tetragonal Mg$_{4}$Au$_{3}$Zn (P4/mmm) | DFT-r2SCAN | CIELAB lightness: 95 | CIE 1976 a* coordinate: 0.00 | CIELAB b*: 1 | chroma (C*$_{ab}$): 1
monoclinic Zr$_{4}$GeTe$_{4}$ (C2/m) | r2SCAN+rVV10 | average Bader volume per Zr atom: 15.7 Å3 | average Bader volume per Ge atom: 26.1 Å3 | average Bader volume per Te atom: 36.3 Å3
cubic AgRhF$_{6}$ (Fm$\bar{3}$m) | DFT-HSE06 | calculated min. direct gap: 0.82 eV
orthorhombic YPtZn$_{3}$ (Cmcm) | DFT-r2SCAN | small-sphere absorption in water over the 400–700 nm range: 27 μm²/μm³ | small-sphere absorption in water over the 700–1350 nm range: 3.5 μm²/μm³
monoclinic AgPt$_{2}$Se$_{4}$ (P2/m) | DFT-r2SCAN | valence-band separation E$_{v1}$ − E$_{v2}$: 0.31 eV
monoclinic LuNi$_{2}$B$_{2}$ (C2/c) | DFT-r2SCAN | EFG tensor eigenvalue V$_{zz}$ for Lu: 14.8 ×10²¹ V/m² | (V$_{xx}$ − V$_{yy}$)/V$_{zz}$ at the Lu site: 0.01 | absolute value of eQV_zz/h at the lutetium nucleus: 1251 MHz | highest ν$_{NQR}$(Lu): 268 MHz | EFG tensor eigenvalue V$_{zz}$ for Ni: 2.52 ×10²¹ V/m² | (V$_{xx}$ − V$_{yy}$)/V$_{zz}$ at the Ni site: 0.87
SrFe(TeO3)2 (C2/c) | DFT-HSE06 | largest sphere-integrated Fe moment magnitude: 3.38 Bohr magnetons
monoclinic Ca$_{2}$Cu$_{2}$Si (C2/c) | DFT-r2SCAN | formation energy from the elements: -0.3 eV atom⁻¹
monoclinic Mg$_{2}$CoNb$_{2}$O$_{8}$ (C2/c) | r2SCAN+U | effective density of states in the valence band at 300 K: 2.2e+20 cm⁻³ | valence-band separation E$_{v1}$ − E$_{v2}$ within the VBM spin channel: 0.06 eV | splitting between the highest spin-up and highest spin-down valence states: 0.25 eV
rhombohedral HgHfCl$_{6}$ (R$\bar{3}$) | r2SCAN+rVV10 | E$_{hull}$: 25 meV atom⁻¹ | E$_{coh}$: 3.56 eV atom⁻¹ | D$_{calc}$: 4.96 g/cm3 | ΔH$_{f}$ (incl. SOC): -1.640 eV atom⁻¹
trigonal Cs$_{2}$NaCrCl$_{6}$ (P$\bar{3}$m1) | r2SCAN+U+rVV10 | shortest Cr–Cl distance: 2.38 angstrom | shortest Na–Cl distance: 2.68 angstrom | shortest Cs–Cl distance: 3.57 angstrom
trigonal K$_{2}$AgRhBr$_{6}$ (P$\bar{3}$m1) | r2SCAN+rVV10 | formation energy from the elements: -1.1 eV atom⁻¹
MgPd14Au (Amm2) | DFT-r2SCAN | N(E$_{F}$): 1.09 per eV per atom
orthorhombic TiCu$_{5}$Au$_{6}$ (Immm) | DFT-r2SCAN | ε$_{2}$ at 3 eV excluding the intraband (Drude) term: 9.1 | ε$_{2}$ at 5 eV excluding the intraband (Drude) term: 5.2
Cs3Sc2US6 (C2/m) | r2SCAN+rVV10 | S 3p orbital occupancy per atom: 4.9 | band center ε_3p − E$_{F}$ of occupied S states: -3.79 eV
orthorhombic cobalt(III) phosphate (Pca2$_{1}$) | r2SCAN+U | m$_{e}$*: 12.00 m_0
triclinic nickel titanate (P1) | r2SCAN+U | shear modulus G: 89.6 GPa | elastic modulus (E): 234 GPa | Poisson's ratio: 0.30 | D$_{calc}$: 5.06 g/cm3 | inverse volume compressibility: 198 GPa | Ranganathan–Ostoja-Starzewski anisotropy index: 0.06 [observed: NiTiO3 (hexagonal, R-3): density = 5 g/cm³ (298 K)]
orthorhombic Ni$_{2}$CoS$_{4}$ (Imma) | DFT-r2SCAN | bare intraband plasma frequency ħω_p: 3.00 eV | lowest principal unscreened plasma frequency: 2.94 eV | energy of the lowest plasmon mode: 22.19 eV | solar energy absorption of an opaque layer: 47 % | luminous transmittance T$_{lum}$ for a 10 nm thin film: 26 % | width of the energy range where the principal components of Re ε differ in sign: 0.00 eV
Mg3Pd4 (R-3) | DFT-r2SCAN | real relative permittivity (n² − k²) at 633 nm: -10 | imaginary part of the dielectric constant at a wavelength of 633 nm: 14
Rb3Na3CrBr8 (C2/m) | DFT-HSE06 | calculated bandgap: 3.0 eV
C12H16Cl6N2O3 (P2/c) | r2SCAN+rVV10 | atomic volume: 12 Å3/atom
orthorhombic Sr$_{2}$Ag$_{3}$ (Cmcm) | DFT-r2SCAN | bulk elastic modulus: 35 GPa
monoclinic Cu$_{2}$Au$_{3}$Al$_{2}$ (C2/m) | DFT-r2SCAN | average partial charge on copper by Bader partitioning: -0.35 e | average partial charge on gold by Bader partitioning: -0.91 e | average partial charge on aluminum by Bader partitioning: 1.72 e
trigonal SrTiTeO$_{6}$ (P312) | r2SCAN shifted to the HSE06 gap | refractive index for 589 nm light polarised normal to the c axis: 1.99 | n (E ∥ c, λ = 589 nm): 1.86